Computed values

DFT (r2SCAN) run on theta-Al2O3 [C2/m], vacancy of Al, on the Al site with 4 O neighbours at a mean 1.77 Å, net spin 2 μB at charge -1 and 1 μB at charge -2, in a metastable form at charge -2 (remark: such barriers missed their lab check, and real ones can be far lower) finished: hole capture barrier Eb (classical, CCD, initial charge state q = -2) = 0.21 eV, hole capture barrier from Marcus theory (initial charge state -2) = 0.15 eV
r2SCAN with a full core hole run on amorphous GaZnO_x (Ga/Zn = 2/1), O atom (neighbours Ga at 1.84 Å (which has 4 O), Ga at 1.87 Å (5 O), Zn at 2.08 Å (4 O), Zn at 2.17 Å (5 O); 2.47 Å from the defect) at an O vacancy (charge +2; the missing O was bonded to 3 Ga; nearest metals Ga at 2.4 Å, Ga at 2.5 Å, Ga at 2.6 Å, Ga at 2.8 Å and Zn at 3.0 Å) (remark: such values missed their lab check; a learned potential made the glass; includes a lasting rearrangement of the glass) finished: O K-edge XANES onset shift (same atom, with defect minus without) = 0.28 eV, O K-edge XAS spectral centroid relative to that of the same atom in the absence of the defect = -0.19 eV
LAK on r2SCAN geometries run on a-InGaZnO (In:Ga:Zn = 1:2:1), Zn atom (neighbours O at 1.93, 1.95 and 1.96 Å; H at 1.68 Å; nearest metal Ga at 3.05 Å; 1.68 Å from the defect) at an O vacancy holding one H (charge -1; as H on metal; the missing O was bonded to 2 In, 1 Ga and 1 Zn; nearest metals Zn at 1.9 Å, In at 2.3 Å, In at 2.3 Å, Ga at 2.5 Å and In at 3.4 Å) (remark: such values missed their lab check; a learned potential made the glass; it may ionize in a larger cell; metals trap two of the electrons, and in HSE06 such forms are almost never as stable as charge +1) finished: ⁶⁷Zn quadrupolar coupling constant C_Q = 8.1 MHz, electric field gradient asymmetry parameter = 0.80
DFT (r2SCAN) run on zircon-type hafnium silicate, O-site vacancy adjacent to a Si-on-Hf antisite (VO–SiHf), charge state +2 (remark: such values missed their lab check, which had only other elements; the frozen core may make Hf's shifts 10 to 20% too large) finished: initial-state Hf 4f core-level shift ΔEB with respect to the perfect crystal for the atom at 2.9 Å from the defect centre = 0.90 eV